A phosphorus dopant on a nitrogen site (P_N) in a sheet of HfNAt (1/8 substitution) was studied in GGA-PBEsol (remark: doubtful), where its IP equals 4.9 eV.
Within r²SCAN, a neutral palladium self-interstitial (Pd_i) in intermetallic PtPd3In4 (space group R3, no. 146) (32-atom supercell) is found to have an electronic density of states near the Fermi level (within about 0.4 eV) of 0.282 states/eV per atom.
A sheet of PdTeI2 (space group P21/m) (2 layers) was studied in PBEsol+DMFT, where its calculated band gap equals 0.0 eV.
Within r²SCAN, Pt2Ni2GeSi (space group P4mm, no. 99) is found to have a lattice constant a of 3.593 Å and a length of lattice vector c of 6.093 Å.
Li substituting for Cu (8-fold site) in Ca2MgCu3Sn4 (space group C222) (1 in 9) was studied in HISS, where its electronic density of states near the Fermi level (within about 0.4 eV) equals 0.290 states/eV per atom.
InPbClI2 (space group Cmcm, no. 63) was studied in r2SCAN+rVV10, where its orientationally averaged effective hole mass (harmonic average) equals 0.646 m_e.
A neutral antimony vacancy (V_Sb) (site 1 of 2) in Al4PAsSb2 (space group R3m, no. 160) (32-atom supercell) was studied in HSE (remark: doubtful), where its total magnetization of the cell equals 0.500 μ_B and its maximum atom-resolved spin moment equals 0.040 μ_B.
A neutral V-on-P antisite (9-fold site) in VNiP (space group P-62m) (27-atom cell, from the pure elements) was studied in r²SCAN, where its E_f equals 3.3 eV.
Within rev-vdW-DF2, a neutral oxygen vacancy (V_O) in rutile-type RuO2 (24-atom supercell) is found to have an electronic density of states near the Fermi level (within about 0.4 eV) of 0.709 states/eV per atom.
A neutral nitrogen vacancy (V_N) (site 1 of 6) in hafnium zirconium niobium nitride (HfZr4NbN6) (space group P3m1, no. 156) (36-atom supercell, elemental reference states) was studied in rMS-RPBEl (remark: doubtful: it includes the strain energy of another functional's geometry), where its E_f equals 2.9 eV.
intermetallic Fe4CoGa (space group P4/mmm, no. 123) was studied in PET-OMat-S (machine-learned potential), where its softest optical mode frequency at q = 0 (negative if unstable) equals 126.8 1/cm.
The (001) surface of Ta2W (space group I4/mmm) (4.9 Å film) was studied in GGA-PBEsol, where its calculated band gap equals 0.0 eV.
Within r²SCAN, a neutral zinc antisite on the nickel site (Zn_Ni) in intermetallic Zr3PtNi2Zn3 (space group P31m, no. 157) (27-atom supercell) is found to have an electronic density of states near the Fermi level (within about 0.4 eV) of 0.642 states/eV per atom.
SrNiSi2 (space group R-3m) was studied in vdW-DF2, where its electronic density of states near the Fermi level (within about 0.4 eV) equals 0.353 states/eV per atom.
Within GGA-PBEsol, a (100) film of YNi2Zn4 (about 10 Å thick (on the ordered crystal's own axes), with Ag for the outermost Zn) is found to have a calculated band gap of 0.0 eV.
intermetallic YRh7 (space group Fm-3m, no. 225) was studied in revTPSS, where its electronic density of states near the Fermi level (within about 0.4 eV) equals 0.991 states/eV per atom.